With r2SCAN+rVV10, we obtain for Rb2GeS3 (C2/m) a ρ_calc of 3.14 g/cc, a ΔE vs. competing phases of -28 meV per atom and an E_coh of 3.62 eV per atom.
Calculations on BaHSeI (P63mc) with r2SCAN+rVV10 yield a V/N of 34.7 Å^3/atom.
Calculations on Cs2Pb2Si4O11 (C2) with r²SCAN yield a calculated minimum direct band gap of 3.86 eV.
With r²SCAN, we obtain for PdHg4 (Im-3m) a V/N of 24.8 Å^3/atom.
Calculations on ZnCN2 (R-3m) with HSE yield a calculated minimum direct band gap of 4.72 eV, a ρ_calc of 4.07 g/cc and a ΔE vs. competing phases of 83 meV per atom.
With r2SCAN+rVV10, we obtain for SnCl2·H2O (P212121) a shear elastic modulus of 8 GPa and a Young's modulus E of 19 GPa.
With r²SCAN, we obtain for L12 Pd3Pb a ρ_calc of 12.95 g/cc, a ΔE vs. competing phases of -64 meV per atom, an E_coh of 4.10 eV per atom and a density of states at the Fermi level of 0.17 per eV per atom. In the lab, it shows a density of 13.32 g/cm³ (synthetic).
With r2SCAN+rVV10, we obtain for KFeSe2 (C2/c) an effective mass of electrons of 4.46 m_e.